{"formula": "In3AsSb2", "sg": "Imm2", "case": "+1.5% uniaxial strain along [100]", "xc": "HSE", "remark": "doubtful: the gap is so narrow that the bands may be crossed or inverted", "calculated band gap [eV]": 0.1}
{"formula": "VFe6Co5", "sg": "Cmmm, orthorhombic", "case": "shear strain of +6.75% between the [100] and [010] directions", "xc": "WC", "remark": "doubtful", "calculated band gap [eV]": 0.0}
{"formula": "Si3GeSn2", "sg": "Imm2", "xc": "RPBE", "calculated band gap [eV]": 0.3}
{"formula": "Li2TaNbO6", "sg": "R3, rhombohedral", "case": "biaxially strained by +1.5% in the (0001) plane, cell otherwise fixed", "xc": "HSE06@PBE", "calculated band gap [eV]": 5.4}